DFT results

crystal & case & method & remark & result \\
\hline
clean (0001) facet of Ru & reaction C7H5O* + H2 → benzaldehyde + H* at a full inhibitor layer of benzaldehyde (bound by benzaldehyde → C7H5O* + ½ H2; 2.5 per nm²), 1.57 nm² of surface per supercell & RPBE//r²SCAN+rVV10 & r2SCAN+rVV10 missed its lab check on layers' densities and losses & transition-state energy (relative to the separated reactants) 0.35 eV; largest barrier from a minimum on the path itself 0.20 eV; reaction energy (from the separated reactants to the adsorbed products) -0.41 eV; reaction energy (from the separated reactants to the separated products) -0.31 eV; desorption energy of the gaseous product 0.09 eV \\
hydroxylated rutile SnO$_{2}$(110) (4.7 terminal and 4.7 bridging OH per nm²) & reaction O-[C3H9Si]* + Hf(NMe2)4 → O-Hf(NMe2)3* + [C3H9Si]NMe2 (Hf(NMe2)4 = tetrakis(dimethylamido)hafnium) at a full inhibitor layer of (dimethylamino)trimethylsilane (bound by SiMe3(NMe2) + H* → SiC3H9* + C2H7N; 2.3 per nm²), less one molecule per cell,, 1.29 nm² of surface per supercell & optB88-vdW//r²SCAN+rVV10 & not checked against measurements; from a constrained structure, not a true saddle; other bonds change too; sensitive to the slab's thickness & transition-state energy (relative to the separated reactants) 1.63 eV; activation barrier (from the adsorbed state) 3.06 eV \\
clean (100) facet of Cu & reaction MoCl5 → MoCl4* + Cl* at a full inhibitor layer of (dimethylamino)trimethylsilane (bound by SiMe3(NMe2) → SiC5H14N* + ½ H2; 2.0 per nm²), 1.01 nm² of surface per supercell & optB88-vdW//r²SCAN+rVV10 & not checked against measurements; an unconfirmed saddle & transition-state energy (relative to the separated reactants) -1.69 eV; shift of the transition-state energy by the inhibitor (inhibited less uninhibited surface, each at its best site) 1.32 eV \\
bare C54-phase TiSi$_{2}$(001) & reaction C4H10O3P* + H2O → BuPO3H2 + OH* at a full inhibitor layer of butylphosphonic acid (bound by BuPO3H2 → PC4H10O3* + H*; 3.8 per nm²), 1.57 nm² of surface per supercell & r²SCAN+rVV10 & this method missed its lab check on layers' densities and losses; the saddle may be that of another motion; the slab has a lower form & transition-state energy (relative to the separated reactants) 0.01 eV \\
methylated amorphous SiO2 (a model of SiOCH), with 2.8 Si-CH3 and 1.4 OH per nm² & reaction O-[C3H9Si]* + Co(iPr-amd)2 → O-Co(iPr-amd)* + [C3H9Si]iPr-amd (Co(iPr-amd)2 = bis(N,N'-diisopropylacetamidinato)cobalt) at a full inhibitor layer of (dimethylamino)trimethylsilane (bound by SiMe3(NMe2) + H* → SiC3H9* + C2H7N; 0.7 per nm²), 1.45 nm² cell & optB88-vdW//r²SCAN+rVV10 & not checked against measurements; one patch of a glass that a learned potential made; the slab may have a lower form & transition-state energy (relative to the separated reactants) 1.15 eV; activation barrier (from the adsorbed state) 2.37 eV; reaction energy (from the separated reactants to the adsorbed products) 0.14 eV; reaction energy (from the separated reactants to the separated products) 1.12 eV \\
clean (110) facet of W & reaction HfCp(OMe)3 → Hf(C5H5)(OMe)2* + OMe* (HfCp(OMe)3 = (cyclopentadienyl)trimethoxohafnium) at a full inhibitor layer of butanethiol (bound by BuSH → C4H9S* + ½ H2; 6.1 per nm²), 1.48 nm² of surface per supercell & optB88-vdW//r²SCAN+rVV10 & not checked against measurements; from a constrained structure, not a true saddle; the inhibitors move aside, over an unknown barrier & transition-state energy (relative to the separated reactants) 7.24 eV; activation barrier (from the adsorbed state) 7.83 eV; shift of the transition-state energy by the inhibitor (inhibited less uninhibited surface, each at its best site) 10.06 eV \\
amorphous HfO$_{2}$ with 6.7 OH/nm² & reaction O-[C3H9Si]* + InCp → O-In* + [C3H9Si]C5H5 (InCp = (cyclopentadienyl)indium) at a full inhibitor layer of (dimethylamino)trimethylsilane (bound by SiMe3(NMe2) + H* → SiC3H9* + C2H7N; 2.5 per nm²), 1.19 nm² of surface per supercell & ωB97M-V//r²SCAN+rVV10 & not checked against measurements; a higher saddle may lie on the way; from a constrained structure, not a true saddle; one patch of a glass that a learned potential made & transition-state energy (relative to the separated reactants) 1.93 eV; activation barrier (from the adsorbed state) 2.70 eV \\
(2×1)-reconstructed Si(100) with each dimer capped by one NH$_{2}$ and one H (NH$_{2}$ groups all on the same side of the row) & reaction [C4H9S]* + Ru(EtCp)2 → EtCp* + [C4H9S]Ru(EtCp) (Ru(EtCp)2 = bis(ethylcyclopentadienyl)ruthenium) at a full inhibitor layer of butanethiol (bound by BuSH + NH2* → C4H9S* + NH3; 3.4 per nm²), less one molecule per cell,, 1.18 nm² of surface per supercell & r²SCAN+rVV10 & not checked against measurements; a higher saddle may lie on the way; from a constrained structure, not a true saddle & transition-state energy (relative to the separated reactants) 2.70 eV \\
pristine (100) surface of TiN & reaction TiBr4 → TiBr3* + Br* at a full inhibitor layer of butanethiol (bound by BuSH → C4H9S* + ½ H2; 5.6 per nm²), less one molecule per cell,, 1.78 nm² of surface per supercell & r²SCAN+rVV10 & not checked against measurements; an unconfirmed saddle; the inhibitors move aside, over an unknown barrier; the reference layer relaxed to a lower form & transition-state energy (relative to the separated reactants) 0.40 eV; activation barrier (from the adsorbed state) 0.89 eV; shift of the transition-state energy by the inhibitor (inhibited less uninhibited surface, each at its best site) 3.77 eV \\
disordered RuO$_{2}$ adlayer on Ru(0001) with surface OH coverage of 3.8 per nm² (model of native RuOx on Ru) & reaction Mo(NtBu)2(NMe2)2 → Mo(NtBu)2(NMe2)* + NMe2* (Mo(NtBu)2(NMe2)2 = bis(tert-butylimido)bis(dimethylamido)molybdenum), 1.57 nm² of surface per supercell & optB88-vdW//r²SCAN+rVV10 & r2SCAN+rVV10 missed its lab check on barriers; its electronic state is in doubt; one patch of a glass that a learned potential made & transition-state energy (relative to the separated reactants) -1.30 eV \\
amorphous Al$_{2}$O$_{3}$ with 7.2 OH/nm² & reaction [C8H11O2Si]* + Mo(CO)6 → [C8H11O2Si]Mo(CO)5* + CO at a full inhibitor layer of trimethoxy(phenyl)silane (bound by SiPh(OMe)3 + H* → SiC8H11O2* + CH4O; 1.8 per nm²), 1.11 nm² of surface per supercell & HSE06-D3(BJ)//r²SCAN+rVV10 & not checked against measurements; one patch of a glass that a learned potential made; the slab has a lower form & transition-state energy (relative to the separated reactants) 0.78 eV; activation barrier (from the adsorbed state) 1.40 eV; reaction energy (from the separated reactants to the adsorbed products) 0.25 eV; reaction energy (from the separated reactants to the separated products) 0.38 eV \\
bare NiSi(010) slab cut from the Pnma cell with b as its shortest edge & reaction MoO2Cl2 → MoOCl2* + O* at a full inhibitor layer of aniline (bound by aniline → C6H6N* + H*; 2.7 per nm²), less one molecule per cell,, 1.13 nm² of surface per supercell & rev-vdW-DF2//r²SCAN+rVV10 & not checked against measurements; the slab has a lower form & transition-state energy (relative to the separated reactants) -1.73 eV; activation barrier (from the adsorbed state) 0.60 eV; shift of the transition-state energy by the inhibitor (inhibited less uninhibited surface, each at its best site) -0.09 eV; reaction energy (from the separated reactants to the adsorbed products) -1.92 eV \\
bare cubic TaN(100), distorted & reaction Ru(EtCp)(NC4H4) → Ru(EtCp)* + NC4H4* (Ru(EtCp)(NC4H4) = (ethylcyclopentadienyl)(pyrrolyl)ruthenium), 1.54 nm² cell & rev-vdW-DF2//r²SCAN+rVV10 & r2SCAN+rVV10 missed its lab check on barriers; a higher saddle may lie on the way; a structure isn't fully relaxed; its electronic state is in doubt; the ideal slab's distortion is peculiar to this cell & transition-state energy (relative to the separated reactants) -2.54 eV \\
wurtzite CoO(0001) with 5.7 bridging OH per nm² (a model of cobalt's native oxide) & reaction O-H* + Ru(EtCp)2 → O-Ru(EtCp)* + EtCpH (Ru(EtCp)2 = bis(ethylcyclopentadienyl)ruthenium) at a full inhibitor layer of (dimethylamino)trimethylsilane (bound by SiMe3(NMe2) + H* → SiC3H9* + C2H7N; 2.8 per nm²), 1.40 nm² cell & rev-vdW-DF2//r²SCAN+rVV10 & not checked against measurements; from a constrained structure, not a true saddle; this method nearly closes the oxide's gap & transition-state energy (relative to the separated reactants) 5.02 eV; activation barrier (from the adsorbed state) 5.57 eV; shift of the transition-state energy by the inhibitor (inhibited less uninhibited surface, each at its best site) 3.98 eV \\
bare Co(0001) & reaction CoCp(CO)2 → Co(CO)2* + C5H5* (CoCp(CO)2 = dicarbonyl(cyclopentadienyl)cobalt) at a full inhibitor layer of (dimethylamino)trimethylsilane (bound by SiMe3(NMe2) → SiC5H14N* + ½ H2; 2.0 per nm²), less one molecule per cell,, 1.47 nm² cell & optB88-vdW//r²SCAN+rVV10 & not checked against measurements; from a constrained structure, not a true saddle; other bonds change too & transition-state energy (relative to the separated reactants) -1.55 eV; activation barrier (from the adsorbed state) 1.17 eV; shift of the transition-state energy by the inhibitor (inhibited less uninhibited surface, each at its best site) 0.53 eV \\
amorphous Si3N4 with 4.3 NH2 and 4.3 NH per nm², carrying the product of N-H* + MoCp2H2 → N-MoH2(C5H5)* + CpH & reaction MoH2(C5H5)* + H2 → MoH3* + CpH, 1.16 nm² of surface per supercell & optB88-vdW//r²SCAN+rVV10 & not checked against measurements; a lower path may exist; its edge-sharing tetrahedra may be unusually reactive; one patch of a glass that a learned potential made; the slab has a lower form & transition-state energy (relative to the separated reactants) 0.40 eV \\